Ge₈S₂Te₅Se, 2D sheet by revTPSS (remark: doubtful) → EA 3.4 eV
triclinic SnGeSi₂O₈ (space group No. 1) by BLYP → E_mix (ref. GeSiO₄ and SnSiO₄, both P21) 4.048 meV/atom
ThOS (space group P4/nmm), (100) surface, 7.9 Å film by TPSS → EA 2.7 eV
triclinic Zr₈C₃N₅ (space group No. 1), neutral C-on-N antisite defect (C_N) (site 5 of 5), calculated in a cell of 32 atoms by PBEsol → electronic DOS in a window of about ±0.4 eV centered on the Fermi energy 0.263 states/eV per atom
hexagonal ZrSSe (space group No. 187) by LDA → electronic DOS in a window of about ±0.4 eV centered on the Fermi energy 0.337 states/eV per atom
Cd2Zn3O5 (space group Cm), Cl substituting for O (site 2 of 5), 1 in 15 by PBE → theoretical E_LUMO − E_HOMO 0.000 eV
trigonal Si₃Ge₂Sn (space group No. 156) by HSE06 → theoretical minimum direct band gap 0.716 eV
orthorhombic CoNiSi₄ (100) (space group No. 59), slab thickness = 7.6 Å by PBE → WF 5.0 eV
W2Mo (space group I4/mmm), (001) surface, 9.5 Å film by PBEsol → mean nearest-neighbor separation 2.644 Å, height difference between the highest and lowest nuclei in the film 7.516 Å, shortest interatomic distance 2.612 Å
rhombohedral Zr₂Ti₃N₅ (space group No. 166), vanadium-for-Ti substitution (site 1 of 2), substitution level 1/12 by r2SCAN → electronic DOS in a window of about ±0.4 eV centered on the Fermi energy 0.387 states/eV per atom
rhombohedral NaTaO₃ (space group No. 161) by LDA → mass per unit volume 7.244 g/cm³, unit-cell edge length a 5.439 Å, c-axis lattice parameter 13.53 Å, average nearest-neighbor distance around Ta (CN = 6) 1.973 Å; vs expt.: NaTaO3 (perovskite type, Pnma): density 7.119 g/cm³ (X-ray cell volume)
Ca2CdC3N6 (space group C2/m) by PBEsol → ⟨ε∞⟩ 3.795, long-wavelength refractive index n∞ averaged over polarisation directions 1.948